GaInSSe (P-6m2) / MACE-MPA-0+D3(BJ) (machine-learned potential) (remark: without LO-TO splitting) / highest optical phonon frequency at Γ: 302 cm-1
HfZn (Pm-3m) / optB88-vdW (remark: without LO-TO splitting) / highest optical phonon frequency at Γ: 157 cm-1
CoFe2Ni (P2/m) / PET-OMat-S (machine-learned potential) (remark: without LO-TO splitting) / highest optical phonon frequency at Γ: 291 cm-1
Ge3Si (P-6m2), +1% uniaxial strain parallel to [0001] / DFT-PBEsol (remark: without LO-TO splitting) / highest optical phonon frequency at Γ: 446 cm-1
V3Zn (Pmm2) / SevenNet-l3i5 (machine-learned potential) (remark: doubtful: it relaxed to a cell whose proportions differ from the given one's by over 8%; without LO-TO splitting) / highest optical phonon frequency at Γ: 253 cm-1
2H-CuO2Sc (P63/mmc) / DFT-r2SCAN (remark: without LO-TO splitting) / highest optical phonon frequency at Γ: 746 cm-1
S3Sb2 (C2/m), (001) plane strained biaxially by -1.5% / r2SCAN+D3(BJ) (remark: without LO-TO splitting) / highest optical phonon frequency at Γ: 345 cm-1
AsFPt, 2D sheet, uniaxial strain of +3% in the sheet plane, transverse to the shortest primitive vector / DFT (LDA) (remark: without LO-TO splitting) / highest optical phonon frequency at Γ: 344 cm-1